Formula  Space group  Case  Theory  Result  measured
InYTe₃  Ama2  -  r2SCAN+rVV10  calculated density 5.16 g/cm^3; formation energy with respect to competing phases 41 meV per atom; cohesive energy 3.91 eV per atom  -
CaIn2S4  Imma  -  r²SCAN  E_b (hydrogenic donor) 12.0 meV; orbit radius of a donor electron in the hydrogenic model 42.9 Å; static permittivity ε_s in the screened Coulomb potential of a point charge 14.0  -
VBiCaO₅  Pbca  -  r2SCAN+U  theoretical bandgap 3.66 eV  -
AgCaF₃  R3c  -  r²SCAN  B_0 62 GPa  -
Pb₃Te₂Br₂  R3̄m  -  HSE06  theoretical min. direct gap 1.73 eV  -
orthorhombic silicon(IV) selenide  -  -  r2SCAN+D4  theoretical bandgap 2.10 eV  SiSe2 (phase not stated): band gap 2.4 eV
Ni₅B₃  I4/mcm  (101) surface plane, spin-unpolarized  r²SCAN  work function 5.06 eV  -
SrAs₂O₆  P3̄1m  -  r²SCAN  optical dielectric constant calculated with r2SCAN 3.26  -
beta′-Mg₉Si₅  -  hydrogen interstitial defect  r2SCAN, against HSE06's band edges  donor ionization energy ΔE_D from the conduction band edge 0.02 eV; deepest defect level measured from the nearest band edge 0.02 eV; acceptor level position above E_v 0.16 eV; ΔE_form(H_i, q = +1) at the VBM 1.02 eV  -
HfNi₂Sb  P6₃/mmc  (101̄3) surface plane, spin-unpolarized  r2SCAN+rVV10  surface formation energy 1.96 J/m²  -
AlTa₃  Cmcm  (110) surface plane  r²SCAN  surface formation energy 2.39 J/m²  -
Al₈Ga₇BiAg₁₆Se₃₂  I4̄  wavelength: 800, thickness: 1000, diameter: 30, bias: 2, gap: own, bands: semilocal  AMSET (on r2SCAN's bands)  μ_n (photodiode) 229.1 cm²/Vs; μ_h (photodiode) 8.8 cm²/Vs  -
Cu₂₀NbO₄₀As₇  P1  -  r2SCAN+U  B_0 90 GPa  -
InMgSc  P6̄2m  -  r²SCAN  modulus of rigidity 44 GPa; modulus of elasticity 107 GPa  -
SnSr₂Se₄  Ama2  -  r²SCAN  B_0 30 GPa  -
AlSiS  R3̄m  -  the RPA on parting layers (on PBEsol's orbitals, with r2SCAN+rVV10's spacing and relaxation)  RPA exfoliation energy 12.6 meV/Å²  -